Mg2CdZn3S6 (space group P3m1), neutral Zn vacancy (VZn) (site 3 of 3), vs. pure elements, 36 atoms/cell / PBE+D3 (remark: doubtful: it includes the strain energy of another functional's geometry) / defect formation energy 4.19 eV
Si2CGe (space group P3m1), neutral Si vacancy (4-fold site), 36-atom cell, from the pure elements / revTPSS (remark: doubtful: it includes the strain energy of another functional's geometry) / defect formation energy -1.00 eV
Mg2Zn3SeTe4 (space group Cm), neutral Mg vacancy (VMg) (next to 4 Te), vs. pure elements, 30 atoms/cell / DFT (PBE) / defect formation energy 3.26 eV
Na6O2BrCl (space group Fm-3m), neutral Na vacancy (VNa), vs. pure elements, 40 atoms/cell / DFT (PBEsol) / defect formation energy 2.83 eV
BaSrO2 (space group C2/m), neutral Ba-on-Sr antisite (BaSr), -3.6% biaxial strain in the (11-20) plane (cubic {110}), 36-atom supercell, referenced to the pure elements / SevenNet-l3i5 (machine-learned potential) / defect formation energy 0.75 eV
MgZn3O4 (space group Cm), neutral Zn vacancy (VZn) (site 1 of 3), (11-20) biaxial strain ε = -2.4%, 32-atom cell, relative to the pure elements / DFT-LDA (remark: doubtful: it includes the strain energy of another functional's geometry) / defect formation energy 6.32 eV
AlBN2 (space group Cm), neutral B-on-Al antisite (BAl), vs. pure elements, 32 atoms/cell / DFT-LDA (remark: doubtful: it includes the strain energy of another functional's geometry) / defect formation energy 1.42 eV
TiSn3O8 (space group C222), neutral O vacancy (VO) (site 2 of 3), vs. pure elements, 36 atoms/cell / r2SCAN meta-GGA (remark: doubtful: it includes the strain energy of another functional's geometry) / defect formation energy 4.38 eV
Hg5In2Te8 (space group I-4m2), neutral Hg vacancy (VHg) (site 2 of 2), vs. pure elements, 30 atoms/cell / DFT (PBEsol) (remark: doubtful) / defect formation energy 0.82 eV
Cd2SSe (space group Pm), neutral S-on-Se antisite (site 4 of 4), 32-atom cell, from the pure elements / PET-OMat-S (machine-learned potential) / defect formation energy -0.04 eV
Ge3N4 (space group P31c), neutral N vacancy (VN) (site 3 of 4), 28-site supercell, μ_Ge at the Ge-rich limit / PET-OMat-S (machine-learned potential) / defect formation energy 2.29 eV
AuAg9In2 (space group P4/mmm), neutral In-on-Ag antisite (InAg) (site 2 of 4), vs. pure elements, 24 atoms/cell / vdW-DF / defect formation energy 0.36 eV
Si5C4Ge (space group I-4), neutral H interstitial, 40-atom cell, from the pure elements / PET-MAD-S 1.6 (machine-learned potential) / defect formation energy 1.66 eV
K2PtCl4 (space group P4/mmm), neutral Cl vacancy, 28-atom cell, from the pure elements / r²SCAN+D3(BJ)-ATM / defect formation energy 3.20 eV
SnGeSTe (space group R3m), neutral S-on-Te antisite (STe), vs. pure elements, 28 atoms/cell / MACE-MPA-0 (machine-learned potential) / defect formation energy -0.14 eV
YPtCu4 (space group F-43m), neutral Cu-on-Y antisite (CuY), vs. pure elements, 24 atoms/cell / PET-OMat-S (machine-learned potential) / defect formation energy 2.67 eV
Ti4NbReIr2 (space group R-3m), neutral Ti vacancy (VTi) (14-fold site), vs. pure elements, 32 atoms/cell / PET-MAD-S 1.6 (machine-learned potential) / defect formation energy 0.76 eV
MgCdTe2 (space group P3m1), neutral Mg interstitial (Mg(i)), vs. pure elements, 36 atoms/cell / DFT (PBEsol) / defect formation energy 0.61 eV
Cu2O (space group Pn-3m), neutral Cu vacancy, 24-atom cell, Cu-rich / DFT (PBE) / defect formation energy 0.43 eV
Hf2CN (space group P4/mmm), neutral N-on-C antisite (NC), vs. pure elements, 32 atoms/cell / r2SCAN meta-GGA / defect formation energy -1.52 eV
SnSb2S2Te2 (space group R-3m), neutral Sn-on-Te antisite (SnTe), vs. pure elements, 28 atoms/cell / r²SCAN+rVV10 (remark: doubtful: it includes the strain energy of another functional's geometry) / defect formation energy -0.95 eV
LiZnSb (space group Cmc21), neutral Zn interstitial, 24-atom cell, from the pure elements / DFT-LDA / defect formation energy 1.75 eV
In3AlO6 (space group R3), neutral In vacancy (site 1 of 3), 40-atom cell, from the pure elements / DFT (PBEsol) (remark: doubtful: it includes the strain energy of another functional's geometry) / defect formation energy 8.32 eV
tetragonal SrTiO3, neutral O vacancy (VO) (6-fold site), vs. pure elements, 40 atoms/cell / MACE-MPA-0 (machine-learned potential) / defect formation energy 4.76 eV